Calculated properties

With r2SCAN+rVV10 shifted to the HSE06 gap, we obtain for CdSb2S4 [C2/m] a refractive index at 589 nm for light polarized at 42° to a of 2.82, a n (E ∥ b, λ = 589 nm) of 3.42 and a RI at 589 nm (26° from the c axis) of 3.42. With r2SCAN, we obtain for BiMgAtO₆ [No. 149] an energy separation between the two highest valence bands of 1.08 eV. With r2SCAN+rVV10, we obtain for Pb₂PdCl₆ [No. 14] a second-order elastic constant C46 of 3.2 GPa. Calculations on La₃Cu₂Zn₂P₄ [No. 164] with r2SCAN yield an enthalpy of formation of -1.01 eV per atom. Calculations on Pd₂Zn [No. 10] with r2SCAN yield a computed band gap of 0.00 eV. Calculations on BaCaSn [No. 186] with r2SCAN yield a ⟨V_Bader⟩(Ba) of 32.3 Å3, a ⟨V_Bader⟩(Ca) of 18.1 Å3 and a ⟨V_Bader⟩(Sn) of 62.4 Å3. With r2SCAN, we obtain for ZnGa₆Sn [No. 123] a number of 5s electrons per tin atom in filled states of 1.5, a DOS-weighted average of E − E_F over occupied Sn 5s states of -6.47 eV, a number of 5p electrons per tin atom in filled states of 2.2 and a DOS-weighted average of E − E_F over occupied Sn 5p states of -3.93 eV. Calculations on AgAuBi [F-43m] with r2SCAN yield a DOS(E_F) (with SOC) of 0.36 per eV per atom. With r2SCAN, we obtain for Sr₃Ag₄Si₄ [No. 71] a second-order elastic constant C44 of 30.4 GPa, a second-order elastic constant C55 of 38.8 GPa and a second-order elastic constant C66 of 30.7 GPa. Calculations on KErP₄O₁₂ [No. 4] with r2SCAN yield a shortest P–O distance of 1.48 Å, a shortest Er–O distance of 2.25 Å and a shortest K–O distance of 2.74 Å. With r2SCAN+U+rVV10, we obtain for TlCrGeCl6 [P312] a magnitude of m_s(Cr) with SOC of 2.73 μB. Calculations on C₁₈H₁₈Cl₂N₂O₂ [No. 2] with HSE06 yield a computed direct band gap of 3.87 eV and a computed band-gap energy (incl. SOC) of 3.77 eV. With r2SCAN, we obtain for ScMgRhIn₃ [No. 51] a free-carrier plasma energy without interband screening of 3.38 eV, a lowest principal unscreened plasma frequency of 2.88 eV, a lowest volume plasmon energy E_p of 12.89 eV, a Q_LSP (−ε′/ε″) at 633 nm of 0.04, a solar energy absorption of an opaque layer of 41 % and a visible transmittance T_vis at a film thickness of 10 nm of 17 %. With r2SCAN, we obtain for Ca3La3Pd4 [Amm2] an enthalpy of formation of -0.66 eV per atom. Calculations on BaZnPF [P4/nmm] with r2SCAN+SOC yield a spin-splitting energy ΔE (VB) of 0.00 meV, a spin-splitting parameter α of the valence band of 0.00 eV Å, a spin splitting Δ_CB of 0.00 meV and a spin-splitting coefficient α_CB of 0.00 eV Å. Calculations on Sc2S3-type Lu₂Se₃ with r2SCAN+rVV10 yield a computed band gap of 1.51 eV. Calculations on AgPb(BF4)F2 [P1] with r2SCAN+rVV10 yield an average Ag Bader charge of 0.79 e, an average Pb Bader charge of 1.65 e, an average B Bader charge of 2.52 e and an average F Bader charge of -0.83 e. With r2SCAN, we obtain for Ba₂Sr₂Y₂Cu₆O₁₃ [No. 42] an electron effective mass m_e* along the b direction of 0.65 m₀, an electron effective mass along a of 2.0 m₀ and a c-axis electron effective mass of 50 m₀. Calculations on Mg3RhBi [Pmma] with r2SCAN yield a plasma energy ħω_p of 4.96 eV, a square root of the mean-square Fermi velocity of 8.68 ×10⁵ m/s, a resistivity–mean free path product (ρλ) of 18.5 ×10⁻¹⁶ Ω m², a minimum plasma energy ħω_p of 4.08 eV, an ω_p,max of 6.07 eV and a ρλ product along the best axis of 13.8 ×10⁻¹⁶ Ω m². With r2SCAN+rVV10 shifted to the HSE06 gap, we obtain for C₁₂H₃₀IN₆NaO₆ [No. 148] a refractive index n (λ → ∞) of 1.63, an ε_∞ of 2.66, an index of refraction at 589 nm of 1.65, a zero-frequency electronic birefringence Δn(0) of 0.005, a refractive-index anisotropy at 589 nm of 0.005 and an Abbe number V_d of 47. With r2SCAN, we obtain for SrRh₂GeAs [No. 107] an absorption cross section per unit volume of a small sphere in water from 400 to 700 nm of 19 μm²/μm³ and an absorption cross section per unit volume of a small sphere in water from 700 to 1350 nm of 5.9 μm²/μm³. Calculations on YNi₂Zn₄ [No. 136] with r2SCAN yield a CIELAB lightness L* of 81, a redness (a*) of 4, a color parameter b* of 3 and a chroma (C*_ab) of 5. Calculations on NiRu₄Ga₅ [No. 123] with r2SCAN yield a R(450 nm) of 43 %, a R(550 nm) of 39 %, a R(633 nm) of 35 % and a R(650 nm) of 38 %. With r2SCAN, we obtain for Ba₂Zn₂In [No. 71] an average Ba Bader charge of 1.09 e, an average Zn Bader charge of -0.66 e and an average In Bader charge of -0.87 e. Calculations on Sr₂ZnAl [No. 160] with r2SCAN+rVV10 yield an enthalpy of formation of -0.20 eV per atom. With r2SCAN+rVV10, we obtain for HgSnI2 [R3m] a shortest Sn–I distance of 3.18 Å and a shortest Hg–I distance of 3.84 Å. Calculations on Ir₂CuGa₂ [No. 127] with r2SCAN yield an electronic density of states at the Fermi level N(E_F) of 0.29 per eV per atom. With r2SCAN, we obtain for La2NTeF [I-4m2] a V/N of 22.9 Å3/atom. With r2SCAN, we obtain for CuCrSnS4 [Imma] a second-order elastic constant C11 of 148 GPa, a second-order elastic constant C12 of 44.3 GPa, a second-order elastic constant C13 of 63.2 GPa, a second-order elastic constant C22 of 159 GPa, a second-order elastic constant C23 of 66.2 GPa and a second-order elastic constant C33 of 136 GPa. Calculations on InTeCl [P21/c] with r2SCAN+rVV10 yield a compression modulus of 18 GPa. With r2SCAN+rVV10, we obtain for Ba₄AuGa [No. 123] an absorption cross section per unit volume of a small sphere in water from 400 to 700 nm of 38 μm²/μm³ and an absorption cross section per unit volume of a small sphere in water from 700 to 1350 nm of 8.3 μm²/μm³. With r2SCAN+rVV10, we obtain for C₁₂H₃₀IKN₆O₆ [No. 148] an electron DOS effective mass of 0.70 m₀, a CB effective density of states at 300 K of 1.5e+19 per cm³, a spacing of the two lowest CBs of 1.35 eV, an effective mass of holes of 9.7 m₀, a hole density-of-states effective mass of 14 m₀ and an effective density of states for holes at T = 300 K of 1.3e+21 per cm³.